We ran r2SCAN molecular dynamics on the recoil ejection of Cu from the surface of bare Cu(100) (kick 50° from the outward normal at a random open azimuth to the Cu atom, which has 8 Cu-Cu bonds to the surface and is outermost, 1.01 nm² cell at 0 K) (remark: this method missed its lab check on differences between elements' cohesive energies; may be off, as the trajectory didn't conserve energy well; it probably has to squeeze past another atom; a weaker kick sends it skimming sideways, and might free it in the end) and found that its threshold recoil energy is 8.77 eV and its ratio of the threshold recoil energy to the frozen-atom removal energy is 1.93.